With MACE-MPA-0 (machine-learned potential), we obtain for the (101) facet of hafnium(IV) oxide (HfO₂) (space group P4₂/nmc, #137) (11.7 Å film) an E_surf of 1.01 J/m2.
With PET-MAD-S 1.6 (machine-learned potential), we obtain for the PbSn₄Te₅(110) surface (space group I4/mmm, #139) (6.4 Å film) an E_surf of 0.15 J/m2.
Calculations on the wurtzite gallium(III) antimonide(10-10) surface (14.9 Å film) with DFT (LDA) (remark: doubtful: it includes the strain energy of another functional's geometry) yield an E_surf of 0.57 J/m2.
Calculations on the Ga₅PAs₂Sb₂(100) surface (space group Imm2, #44) (6.3 Å film) with DFT-PBE yield an E_surf of 0.54 J/m2.
Calculations on the Cs₂KRbS₆(010) surface (space group Cm, #8) (11.4 Å film) with DFT-PBEsol yield an E_surf of 0.24 J/m2.
With DFT-PBE, we obtain for the GdPd₂P₂(100) surface (space group I4/mmm, #139) (4.1 Å film) an E_surf of 1.12 J/m2.
With DFT-PBEsol, we obtain for the CoAg₂Sn₂(11-20) surface (space group P-6m2, #187) (8.8 Å film) an E_surf of 1.04 J/m2.
With MACE-MPA-0 (machine-learned potential), we obtain for the (11-20) surface of AgCrTe2 (space group R3m) (4.1 Å film) an E_surf of 0.24 J/m2.
Calculations on the NbPt₂(010) surface (space group Immm, #71) (8.0 Å film) with MACE-MPA-0 (machine-learned potential) yield an E_surf of 2.64 J/m2.
Measurements on InP (F-43m) find a surface energy of 0.86 J/m² ((110) face, fracture surface energy). Calculations on the NaCl-type indium monophosphide(001) surface (16.4 Å film) with LDA (VWN) (remark: doubtful: it includes the strain energy of another functional's geometry) yield an E_surf of 0.59 J/m2.
In the lab, SiC (phase not stated) shows a mean surface energy of 2.8 J/m² (ceramic). Calculations on the (10-10) facet of carborundum (SiC) (space group P6₃/mmc, #194) (7.4 Å film) with DFT-PBEsol yield an E_surf of 3.27 J/m2.
Calculations on the NiAs-type iron monoselenide(10-10) surface (13.3 Å film) with CHGNet 0.3.0 (machine-learned potential) yield an E_surf of 0.35 J/m2.
Calculations on the AgInAsI(11-20) surface (space group R3m, #160) (8.6 Å film) with PET-OMat-S+D3(BJ) (machine-learned potential) yield an E_surf of 0.41 J/m2.
In the lab, ZrO2 (monoclinic, P21/c) shows a mean surface energy of 2.9 J/m² (surface enthalpy, hydrated surface, averaged over facets, calorimetry on nanoparticles). Calculations on the (010) surface of monoclinic ZrO2 (space group P21/c) (7.8 Å film) with MACE-MPA-0 (machine-learned potential) (remark: doubtful: the cell's symmetry or starting geometry may have kept it from a lower structure) yield an E_surf of 2.15 J/m2.
Calculations on the (110) facet of niobium monophosphide (NbP) (space group I4₁md, #109) (4.7 Å film) with DFT (LDA) (remark: doubtful: it includes the strain energy of another functional's geometry) yield an E_surf of 2.44 J/m2.
With MEAM (force field), we obtain for the CoFe(11-20) surface (space group P-6m2, #187) (8.6 Å film) an E_surf of 2.30 J/m2.